Simulation summary

Formula, System, Functional, Remark, Result
"P42/nmc-phase HfO2 with 12.5% Y and 6.25% Si cation substitution, compensated by vacancies on 3.12% of the O sites", "stress-free, one quasi-random Hf26Y4Si2O62 cell", r2SCAN+rVV10, "this method missed its lab check; the tetragonal cell is distorted, and is tetragonal only on average; the cell is held, and may deform if free", mean static permittivity (at fixed strain) 33.4; lowest principal static permittivity (at fixed strain) 22.5; middle principal static permittivity (at fixed strain) 36.0; highest principal static permittivity (at fixed strain) 41.6
"ZrO2 in the polar orthorhombic Pca2_1 structure with Y replacing 12.5% and Ce replacing 6.25% of the cations, charge-balanced by vacancies on 3.12% of the O sites", "stress-free, one quasi-random Zr26Y4Ce2O62 cell", r2SCAN+rVV10, the polar phase is strongly distorted, mean static permittivity (at fixed strain) 29.1; static permittivity along the long axis a (at fixed strain) 22.9; static permittivity along b (at fixed strain) 27.8; static permittivity along the polar axis c (at fixed strain) 36.8